Simulation summary

formula	system	functional	remark	result
CHF<sub>3</sub> adsorbed on amorphous SiO<sub>2</sub> functionalized with Si-CH<sub>3</sub> groups at 4.1 per nm²	molecular adsorption, coverage 0.69 nm⁻²	rev-vdW-DF2//r2SCAN+rVV10	not checked against measurements; one small patch, and a learned potential made the glass	E<sub>ads</sub> (negative for stable adsorption) -0.37 eV
adsorbed SiH<sub>3</sub>(NiPr<sub>2</sub>) on bare Mo(110)	molecular adsorption, coverage 0.89 nm⁻²	vdW-DF2	the same calculation in r2SCAN+rVV10 missed its lab check; at best metastable, as a reacted form is lower in r2SCAN+rVV10	E<sub>ads</sub> (negative for stable adsorption) -1.40 eV
1,3-dimethylimidazol-2-ylidene adsorbed on Si(100)-(2×1), with one Cl on each dimer atom	molecular adsorption, coverage 0.85 nm⁻²	rev-vdW-DF2//r2SCAN+rVV10	not checked against measurements; a bond of the surface opens	E<sub>ads</sub> (negative for stable adsorption) -0.99 eV
HCOOH on the fully Si–H terminated 4H-SiC(0001) surface	molecular adsorption, coverage 1.02 nm⁻²	HSE06-D3//r2SCAN+rVV10	not checked against measurements	E<sub>ads</sub> (negative for stable adsorption) -0.21 eV
EtSH adsorbed on aminated monoclinic HfO2(001), with 3.8 bridging NH2 and 3.8 bridging OH per nm²	molecular adsorption, coverage 0.95 nm⁻²	RPA@PBEsol//r2SCAN+rVV10	not checked against measurements; the surface is metastable, as it has a lower form	E<sub>ads</sub> (negative for stable adsorption) -0.52 eV
3-hexyne adsorbed on hydroxylated α-Al2O3(0001), with 15.3 bridging OH per nm²	molecular adsorption, coverage 0.73 nm⁻²	RPBE-D3//r2SCAN+rVV10	not checked against measurements	E<sub>ads</sub> (negative for stable adsorption) -0.82 eV
CoF2 adsorbed on Si-terminated CoSi2(111)	-	r2SCAN+rVV10//rev-vdW-DF2	the same calculation in rev-vdW-DF2 missed its lab check; some starts fell apart, so it may be short-lived	adsorption energy (negative values indicate binding) -3.14 eV; formation energy, ΔE<sub>form</sub>, using solid Co, HF gas and H<sub>2</sub> gas as references -1.21 eV
MeNH2 adsorbed on bare NiSi(010), in the setting Pnma, whose b is the shortest axis	coverage 0.89 per nm², intact	vdW-DF2	not checked against measurements; the thin slab distorts; the surface is metastable, as it has a lower form	E<sub>ads</sub> (negative for stable adsorption) -1.01 eV
HNMe2 adsorbed on Ru(0001), with a quarter layer of O in hcp hollows (2×2)	molecular adsorption, coverage 0.99 nm⁻²	vdW-DF2	not checked against measurements	E<sub>ads</sub> (negative for stable adsorption) -1.19 eV